Crystal, System, Method, Remark, Result
the gas-phase dissociation GeCl(OH)3⁺ → Ge(OH)3 + Cl⁺, -, ωB97M-V//ωB97X-D3(BJ), not checked against measurements, ΔE_diss(0 K) 6.06 eV
Ru (single atom) / free-standing pristine 1L 1H-WSe2, at its landing site, r2SCAN+rVV10, this method missed its lab check, out-of-plane distance from the centre plane of the sheet 2.79 angstrom
c-In2O3, "K atom occupying an In lattice site, at the 8a Wyckoff position, CN = 6 (O), d_avg = 2.18 Å, growth conditions most favourable for incorporation, Δμ(K) = -2.09 eV, Δμ(In) = -2.98 eV, zero = pure element", r2SCAN with HSE06 band edges + a polaron self-interaction correction, not checked against measurements, charge-state -1 formation energy (E_F at the VB maximum) 5.82 eV; formation energy (E_F = E_g/2) 4.52 eV
antipolar orthorhombic (Pbca) HfO2 with Ca on 3.12% of the cation sites and compensating vacancies on 1.56% of the O sites, "clamped to the polar phase's (001) plane at -1% biaxial strain, in its own lowest orientation, one quasi-random Hf31CaO63 cell", r2SCAN+rVV10, -, average QTAIM atomic charge of Ca 1.58 e; average QTAIM atomic charge of Hf 2.73 e; average QTAIM atomic charge of O -1.37 e
GaN (P63mc) with Sn on 1.39% of the Ga sites (6.1×10²⁰ cm⁻³), "periodic array of neutral dopants, at the undoped r2SCAN lattice, no spin-orbit coupling", LAK on r2SCAN geometries, the same calculation in HSE06 missed its lab check, "theoretical E_g(doped) − E_g(undoped), taken between host-like band edges -0.074 eV"
wurtzite OZn, "interstitial N atom, charge +1, Cs symmetry, atom: the defect's N, with 1 O and 2 Zn as neighbours", r²SCAN, -, Einstein frequency along the stiffest axis (all other atoms fixed) 1048 1/cm; middle principal Einstein frequency of the atom with the rest of the lattice held fixed 440 1/cm; single-atom vibrational frequency in the softest direction with all other atoms frozen 191 1/cm
solid Al2(C7H17N2)2H4 (C7H17N2 has SMILES CN(C)CC(C)(C)C[NH-]), "P21/c molecular solid, 2 f.u. in each primitive cell, hypothetical packing borrowed from the analogous gallium compound", rev-vdW-DF2, -, mean distance between bonded aluminum and nitrogen atoms 1.955 angstrom; nearest H–H distance between neighbouring molecules 2.22 angstrom; min. intermol. C-H dist. 3.02 angstrom; nearest C–C distance between neighbouring molecules 3.77 angstrom; nearest Al–Al distance between neighbouring molecules 3.87 angstrom
electron attachment to an isolated SnCl(OH)2 molecule with dissociation into neutral SnCl(OH) and the OH⁻ anion, -, PBE0-D3(BJ)//ωB97X-D3(BJ), not checked against measurements, "E_th (thermochemical, 0 K) 0.18 eV"